Computed values

We ran HSE06 hybrid DFT on Ag3Sn(100) (No. 44) (9.4 Å thick layer) (remark: doubtful) and found that its density of states within about 0.2 eV of the Fermi level is 0.373 states/eV per atom.
When Ti3Co2Cu (No. 164) is calculated with BEEF-vdW, the density of states within about 0.2 eV of the Fermi level is 0.992 states/eV per atom, the spin polarisation near the Fermi level is 28.40 % and the largest spin moment on one atom is 0.670 μB.
When La3BiSe2(10-10) (No. 164) (15.2 Å thick layer) is calculated with DFT-LDA, the density of states within about 0.2 eV of the Fermi level is 0.551 states/eV per atom.
When a film, in (110) orientation, of ordered PdIn0.5Al0.5 (slab thickness of about 9 Å) is calculated with r2SCAN meta-GGA, the density of states within about 0.2 eV of the Fermi level is 0.356 states/eV per atom.
When LaCoNiP2 (No. 119) is calculated with HSE06 hybrid DFT, the density of states within about 0.2 eV of the Fermi level is 0.367 states/eV per atom, the spin polarisation near the Fermi level is -9.82 % and the largest spin moment on one atom is 1.592 μB.
When Ti2NbAl9(001) (No. 71) (11.5 Å thick layer) is calculated with DFT (PBEsol), the density of states within about 0.2 eV of the Fermi level is 0.569 states/eV per atom.
When a film, in (10-10) orientation, of VNi3 (~8 Å thick, outermost Ni replaced by Pd) is calculated with HSEsol, the density of states within about 0.2 eV of the Fermi level is 0.434 states/eV per atom.
When Ni2Ag2In5Bi(11-20) (No. 156) (4.5 Å thick layer) is calculated with DFT-LDA (remark: doubtful), the density of states within about 0.2 eV of the Fermi level is 0.528 states/eV per atom.
We ran TASK on the (010) surface of TiW (Cmme) (9.1 Å film) and found that its density of states within about 0.2 eV of the Fermi level is 1.149 states/eV per atom.
When Sc3Mo4(100) (No. 139) (4.8 Å thick layer) is calculated with HISS, the density of states within about 0.2 eV of the Fermi level is 0.943 states/eV per atom.
We ran r2SCAN meta-GGA on a film, in (100) orientation, of Rh5Ge3 (~14 Å thick, outermost Rh replaced by Pt) and found that its density of states within about 0.2 eV of the Fermi level is 0.577 states/eV per atom.
When CuAl2-type dichromium boride(101) (8.1 Å thick layer) is calculated with r2SCAN meta-GGA, the density of states within about 0.2 eV of the Fermi level is 0.884 states/eV per atom.